DFT results

r2SCAN meta-GGA gives Sr$_2$Pd$_6$AlSi in C2/m an electronic DOS at the Fermi energy of 0.32 per eV per atom.